Computed values

With PBE, we obtain for the (11-20) surface plane of Ga2InSbAs2 (P3m1) (t_film = 4.3 Å) a γ_surf of 0.36 J/m2. Calculations on the (100) surface plane of perovskite MnCaO3 (Pnma) (t_film = 8.0 Å) with LDA (remark: not the ground state; doubtful: it includes the strain energy of another functional's geometry) yield a γ_surf of 1.44 J/m2.